amorphous InGaZnO4 of low density (4.75 g/cm³), In atom (bonded to 5 O; 3.56 Å from the defect) at an O vacancy holding one H (charge +1; as H on metal; the missing O was bonded to 1 In and 3 Zn; nearest metals Zn at 1.9 Å, In at 1.9 Å, Zn at 2.0 Å, Zn at 3.1 Å and Zn at 3.2 Å) by HSE06 on r²SCAN geometries (remark: such values missed their lab check, which had only other elements; a learned potential made the glass; the sign means little, as η is near 1) -> quadrupole coupling C_Q of ¹¹⁵In 258 MHz